When a surface Co atom (bonded to 9 Co, and to Ga of the adsorbate; level with the adsorbate-free surface's top heavy atom; one of 3 alike) beside reacted GaEt3 (split into C4H10Ga (on Co) and C2H5 (on Co)) on clean Co(0001) (surface concentration Γ = 1.19 nm⁻²) is calculated with r²SCAN ΔSCF on r²SCAN+rVV10 geometries (remark: its lab check passed, but had no case like this; its calibration, in a metal, may not carry over; other products may be lower; about the mean of a spin-split line), the core-level Co 2p3/2 binding energy (from the Fermi level, calibrated to one measured line) is 778.32 eV.
We ran RPBE ΔSCF on r²SCAN+rVV10 geometries on a surface Co atom (bonded to 7 Si, and to Al of the adsorbate; 0.6 Å below the adsorbate-free surface's top heavy atom; one of 3 alike) beside reacted AlMe3 (split into CH3Al (on Co and Si) and 2 × CH3 (on Si)) on adsorbate-free CoSi2(111) cut to expose an intact Si-Co-Si sandwich layer (surface concentration Γ = 0.91 nm⁻²) (remark: its lab check passed, but had no case like this; its calibration, in a metal, may not carry over; other products may be lower) and found that its core-level Co 2p3/2 binding energy (from the Fermi level, calibrated to one measured line) is 778.28 eV.